With ωB97M-V without VV10//ωB97X-D3(BJ), we obtain for gaseous Al(NMe3) (name: (trimethylamine)aluminium) (remark: not checked against measurements) a mean static electronic polarizability of 19.9 Å³.
Calculations on gaseous ZnMeBr (name: bromo(methyl)zinc) with ωB97M-V without VV10//ωB97X-D3(BJ) (remark: not checked against measurements) yield a mean static electronic polarizability of 9.05 Å³.